α-cristobalite SiO2(101) with 4.9 single silanols per nm², band of the Si-O stretch of OH bonded to Si (mixed with the bend of OH bonded to Si; motion of the slab's own bonds; the higher in wavenumber of 2 such; one mode per cell) at the reacting site before the step Zr-O-H* + Hf(NMe2)4 → Zr-O-Hf(NMe2)3* + HNMe2 (earlier: ZrCl4 binds at O-H and loses Cl as HCl, then H2O replaces the grafted group's Cl with OH, releasing HCl (three times)), 1.6 nm² cell; rev-vdW-DF2; ⟨d⟩ of the stretching bonds 1.628 angstrom